DFT results

When Cu15Zr16N16S16 [R3m] is calculated with r2SCAN, the volume is 14.4 Å³/atom.

When Hf2TiTa2OsAu2 [Pmma] is calculated with PBEsol, the volume is 17.4 Å³/atom.

When barium calcium bromide (BaCa2Br6) [P-31m] is calculated with r²SCAN0, the volume is 36.9 Å³/atom.

We ran r2SCAN on Y2GaSi [P21/m] and found that its volume is 22.8 Å³/atom.

When Ti12Pt2C6N5 [R-3m] is calculated with r2SCAN, the volume is 10.6 Å³/atom.

We ran PBEsol on V2CP2 [P63/mmc] and found that its volume is 12.0 Å³/atom.

We ran r2SCAN on iron cobalt tin silicide (Fe8Co16Sn7Si) [Fm-3m] and found that its volume is 13.0 Å³/atom.

When Sc3HfB6 [Amm2] is calculated with r2SCAN, the volume is 11.2 Å³/atom.